Compound  Symmetry  System  Method  Remark  Result
sapphire (aluminum(III) oxide)  -  aluminum monovacancy adjacent to an interstitial hydrogen atom ($\mathrm{V_{Al}}$–$\mathrm{H_{i}}$), charge 0, spin 1, about C1 symmetry, nucleus: Al with 6 O at 1.83 to 1.96 Å, 1.87 Å from the atom with the most spin  hybrid DFT (HSE06)  the ground state is unsure; the isotropic part lacks core polarization  principal ²⁷Al hyperfine coupling of smallest magnitude -11.3 MHz; aluminum-27 A-tensor principal value ranked second by magnitude -13.2 MHz; ²⁷Al principal hyperfine constant A$_{ii}$ (largest in magnitude) -13.3 MHz
clean GaAs(001)-β2(2×4)  -  reaction SiH4(g) → SiH3* + H* (dissociative adsorption; SiH3 goes to the As atom and H to the Ga atom) at a threefold atom at the trench's edge and the dimer atom that it bears (bare Ga and bare As), 2.55 nm² cell  HSE06-D3(BJ)//r²SCAN+rVV10  not checked against measurements  reactant adsorption energy (negative if bound) -0.47 eV; reaction energy with the separated reactants as the zero of energy, to the product -0.86 eV
amorphous oxide with a metal composition of In:Ga:Zn = 5:1:3  -  In atom (neighbours O at 2.11, 2.17, 2.17, 2.20 and 2.32 Å; H at 1.88 Å; nearest metal Ga at 3.11 Å; 1.88 Å from the defect) at interstitial H (charge -1; as H on metal; nearest metals In at 1.9 Å, In at 2.1 Å, Ga at 2.2 Å, Zn at 3.0 Å and Zn at 3.1 Å)  LAK on r²SCAN geometries  such values missed their lab check, which had only other elements; a learned potential made the glass; usually not the lowest form at this charge  ¹¹⁵In NMR quadrupolar coupling parameter C_Q -189 MHz; electric field gradient asymmetry parameter 0.43
monoclinic indium gallium zinc oxide  P2/m  aluminum replacing gallium adjacent to zinc on the gallium site ($\mathrm{Al_{Ga}}$–$\mathrm{Zn_{Ga}}$), Ga and Zn ordered in rows, charge -1, atom: Zn with 5 O at 1.98 to 2.37 Å, part of the defect  HSE06 ΔSCF on r²SCAN geometries  such values missed their lab check, which had only other elements  binding-energy shift of the Zn 2p photoemission peak from its position in the defect-free material -0.54 eV
bare AlN (10$\bar{1}$0) substrate  -  C atom (bonded to H and 2 C, and to Al of the surface; one of 2 alike) of intact adsorbed RuCp2, coverage 1.08 per nm²  r²SCAN ΔSCF on r²SCAN+rVV10 geometries  not checked against measurements; partly dissociated, with a bond stretched by over 18%  core-level C 1s binding-energy shift (relative to C bonded to H, 2 C and Ru in gaseous RuCp2) -0.62 eV; initial-state part of the C 1s shift (relative to C bonded to H, 2 C and Ru in gaseous RuCp2) 0.54 eV; final-state (screening) part of the C 1s shift (relative to C bonded to H, 2 C and Ru in gaseous RuCp2) -1.16 eV
cubic gold  Fm$\bar{3}$m  in tension along [111], other stresses relaxed  DFT (r2SCAN)  past the first instability in r2SCAN  strain perpendicular to both the pulling direction and [1$\bar{1}$0] at 18.8% axial extension -4.5 %; strain perpendicular to both the pulling direction and [1$\bar{1}$0] at 20% axial extension -4.7 %
tetragonal hafnium(IV) silicate  I4$_1$/amd  germanium replacing hafnium ($\mathrm{Ge_{Hf}}$), charge 0, atom: Si with 4 O at 1.60 to 1.64 Å, 3.3 Å from the defect  DFT (r2SCAN)  -  ground-state partial charge on silicon from Bader analysis 3.22 e; change in Si Bader charge relative to the perfect crystal 0.01 e
amorphous oxide with a metal composition of In:Ga:Zn = 1:3:2  -  Ga atom (neighbours O at 1.83, 1.85 and 1.90 Å; nearest metal Ga at 3.10 Å; 1.89 Å from the defect) with the most spin in its sphere at an O vacancy (charge +1; the missing O was bonded to 3 Ga; nearest metals Ga at 1.9 Å, Ga at 1.9 Å, Ga at 2.1 Å, Ga at 3.5 Å and Ga at 3.6 Å)  LAK on r²SCAN geometries  not checked against measurements; a learned potential made the glass; the isotropic part lacks core polarization; this form is never the stable one in HSE06  A$_{iso}$(⁶⁹Ga) 3053 MHz; ⁶⁹Ga principal hyperfine coupling (smallest in magnitude) 2972 MHz; ⁶⁹Ga hyperfine principal value (intermediate in magnitude) 2973 MHz; principal ⁶⁹Ga HFCC (largest in magnitude) 3214 MHz
Sn_5 cluster on monolayer MoS$_2$  -  lowest form found, unreacted with the surface  rev-vdW-DF2  the same calculation in r2SCAN+rVV10 missed its lab check; the program warned about an electronic state  mean adsorption energy per atom relative to free atoms (positive = exothermic) 2.65 eV
polar orthorhombic (Pca21) Hf0.5Zr0.5O2 with Ti on 6.25% of the cation sites  -  (111) film at 0% biaxial strain, one quasi-random Hf15Zr15Ti2O64 cell, single domain, axis 1 the long one and 3 along the polarization as counted from fluorite  DFT (PBEsol)  not checked against measurements  e$_{33}$ -1.70 C m⁻²; e$_{31}$ -2.27 C m⁻²; e$_{32}$ -1.95 C m⁻²; e$_{15}$ -0.43 C m⁻²; e$_{24}$ 0.73 C m⁻²
bare Ir(111)  -  Cl atom (bonded to Zr, and to Ir of the surface; one of 3 alike) of intact adsorbed ZrCl4, coverage 0.98 per nm²  PBEsol ΔSCF on r²SCAN+rVV10 geometries  not checked against measurements  Cl 2p3/2 binding energy plus the adsorbate-free surface's work function minus the 2p3/2 binding energy of Cl bonded to Zr in gaseous ZrCl$_4$ -2.02 eV
a-In-Zn-O (cation ratio In:Zn = 1:3)  -  O atom (bonded to 1 In and 3 Zn; 2.84 Å from the defect) at an O vacancy (charge 0; the missing O was bonded to 1 In and 3 Zn; nearest metals Zn at 1.7 Å, In at 1.9 Å, Zn at 2.1 Å, Zn at 2.4 Å and Zn at 3.2 Å)  HSE06 on r²SCAN geometries  such values missed their lab check; a learned potential made the glass; it may ionize in a larger cell  ¹⁷O C_Q 2.46 MHz